Simulation summary

- Hf2ZrSSe5 in Cm, -1% isotropic strain within the (001) plane: MACE-MPA-0+D3(BJ) (machine-learned potential) atomic volume 23 Å^3/atom